We ran r2SCAN+U on cesium copper fluoride (CsCuF3) in I4/mcm, No. 140 and found that its volume is 16.2 Å³ per atom.
When Hf4C2TeSe in P-6m2, No. 187 is calculated with r²SCAN, the volume is 16.7 Å³ per atom.